Formula, Space group, Theory, Remark, Energy relative to the composition-weighted average of BiAs3S6 and BiP3S6 in their P21/m forms [meV per atom]
monoclinic Bi2AsP5S12, "Pm, #6", HSE06+D3(BJ), doubtful: it includes the strain energy of another functional's geometry, 0.125
monoclinic Bi2As3P3S12, "Pm, #6", rVV10, doubtful: the cell and its end members may not have kept one structure, 5.102